First-principles data

We ran HSE06 on interstitial H near the interface of SiO2 on Si(110) (0.2 Å into the Si from interface 1, bonded to 1 Si at charge +1, bonded to 1 Si at charge -1) (remark: one site in one model; shallow levels aren't counted; its depth differs with its charge) and found that its charge state of lowest formation energy with E_F at the silicon valence band edge is 1 e and its equilibrium charge state at E_F = E_C in Si is -1 e.